Computed values

At the r²SCAN+rVV10 level, P4/nmm CaHCl(001) grown on F4̄3m GaAs(100), coincidence cell 2 shows a W_sep of 0.513 J/m2, a minimum interfacial distance of 2.76 angstrom and an interface dipole potential step ΔV of -0.334 eV.

At the r²SCAN+rVV10 level, Im3̄m Nb(110) grown on P4₂/mnm MgF₂(100), coincidence cell 2 shows a minimum interfacial distance of 2.18 angstrom and an interface dipole potential step ΔV of 0.212 eV.

According to r²SCAN+rVV10, C2/c GdNbO4(010) on Fd-3m Si(110), fit 2 has a W_sep of 1.09 J/m2, a minimum interfacial distance of 1.73 angstrom and an interface dipole potential step ΔV of -1.11 eV.

According to r²SCAN+rVV10, the TiN(100)–ZrS₃ monolayer interface (remark: the sheet didn't stay whole) has an unrelaxed work of separation W_sep of 2.60 J/m2, a vertical separation d_z at the interface of 2.59 angstrom, a WF of the contact of 2.83 eV and a vacuum-level shift ΔE_vac upon sheet adsorption of 2.34 eV.

According to r2SCAN, Mg3Ga2Se6 in C2 has an incompressibility of 41 GPa.

At the HSE06 with spin–orbit coupling level, the InAsP (P content 50%)/InAlAs (In content 43.75%) interface on InP(001) shows a CBO (second layer − the first layer) of 0.542 eV, a VBO (first layer − the second layer) of 0.152 eV, a calculated band gap of the first layer of 0.834 eV and a calculated band gap of the second layer of 1.53 eV.

According to r²SCAN+rVV10, I4/mmm BaO2(001) on Fm-3m LiF(100) has a W_sep of 0.347 J/m2, a minimum interfacial distance of 2.42 angstrom and an interface dipole potential step ΔV of 0.0406 eV.

According to r²SCAN+rVV10, rhombohedral ordered Bi₂Se₁.₅S₁.₅ in R3m, No. 160 has an enthalpy of formation of -0.44 eV atom⁻¹.

At the r²SCAN+rVV10 with HSE06 band edges level, Cmcm YGe(111) on R-3m Ba3Nb2O8(01-15) (remark: this method failed a lab check: a barrier's change between two metals on one substrate) shows a barrier height Φ_Bn of 1.73 eV and a barrier height Φ_Bp of 4.46 eV.

At the r2SCAN level, the (103) surface of ThCuAs2 in P4/nmm (remark: perhaps lowered by a distortion) shows a surface energy γ of 1.01 J/m2.

At the r2SCAN level, monoclinic Lu₂MoO₆ in C2/c, No. 15 shows a modulus of elasticity in shear of 58 GPa and an E of 152 GPa.

At the r²SCAN+rVV10 level, the Pt(110)–PtSe₂ monolayer interface shows an unrelaxed work of separation W_sep of 1.77 J/m2, a vertical separation d_z at the interface of 2.17 angstrom, a WF of the contact of 5.39 eV and a vacuum-level shift ΔE_vac upon sheet adsorption of -0.294 eV.